Simulation summary

When the reaction Si-C + HF → Si-F + H-C of one molecule with one Si-C bond in hydrogenated a-SiCN containing 39 atom % H (Si$_{36}$N$_{22}$C$_{28}$H$_{54}$ supercell) (transition-state structure for one Si–C bond (initially 1.92 Å) chosen for its low-lying TS, where the attacked Si has 2 N and 2 C neighbors and the leaving C has 1 H and 3 Si, at 93°, 102° and 146° to the bond) is calculated with r2SCAN+rVV10 (remark: the glass is a bond-switching model), the imaginary wavenumber with the rest of the glass held still is 593 cm-1, the distance from the attacked Si to the leaving C is 2.11 Å, the distance from the attacked Si to the molecule's F is 2.24 Å, the distance from the molecule's F to the transferred H is 1.19 Å and the distance from the leaving C to the transferred H is 1.33 Å.
We ran r2SCAN+rVV10 on the reaction Si-O + H2O → Si-OH + H-O of one molecule with one Si-O bond in organosilica glass (SiCOH) with Si:CH3 = 3:2 (model composition Si$_{27}$C$_{18}$O$_{45}$H$_{54}$) (at one typical 1.61 Å bond of the attacked SiO4 unit, leaving O shared by 2 Si with a bond angle of 145°, transition-state values) (remark: the glass is a bond-switching model) and found that its imaginary wavenumber with the rest of the glass held still is 269 cm-1, its distance from the attacked Si to the leaving O is 1.84 Å, its distance from the attacked Si to the molecule's O is 1.84 Å, its distance from the molecule's O to the transferred H is 1.39 Å and its distance from the leaving O to the transferred H is 1.07 Å.
When the reaction Si-N + H2 → Si-H + H-N of one molecule with one Si-N bond in hydrogenated amorphous silicon nitride (a-SiN:H, 20 at.% H, Si$_{44}$N$_{62}$H$_{26}$ supercell) (in the activated complex formed at one typical 1.8 Å bond, where the attacked Si has 4 N ligands and the departing N binds 3 Si at 113° and 140° to that bond) is calculated with r2SCAN+rVV10 (remark: the glass is a bond-switching model), the imaginary wavenumber with the rest of the glass held still is 1128 cm-1, the distance from the attacked Si to the leaving N is 2.04 Å, the distance from the attacked Si to the molecule's attacking H is 1.70 Å, the distance from the molecule's attacking H to the transferred H is 1.07 Å and the distance from the leaving N to the transferred H is 1.23 Å.
When the reaction Si-Si + NH3 → Si-NH2 + H-Si of one molecule with one Si-Si bond in hydrogenated amorphous silicon carbide (SiC:H) with 42% H (modelled as Si40C44H60) (at one 2.47 Å bond picked for a low transition state, with the attacked Si bonded to 3 C and 1 Si, and the leaving Si to 3 C and 1 Si at angles of 101°, 110° and 119° to the bond, at the transition state) is calculated with r2SCAN+rVV10 (remark: the glass is a bond-switching model), the imaginary wavenumber with the rest of the glass held still is 212 cm-1, the distance from the attacked Si to the leaving Si is 3.28 Å, the distance from the attacked Si to the molecule's N is 1.85 Å, the distance from the molecule's N to the transferred H is 1.08 Å and the distance from the leaving Si to the transferred H is 2.07 Å.